DFT results

crystal & symmetry & functional & mean atomic volume [Å^3/atom] \\
\hline
AlCuRu & No. 74 & PBEsol & 13 \\
TcCs$_{3}$O$_{4}$ & No. 121 & PBEsol & 23 \\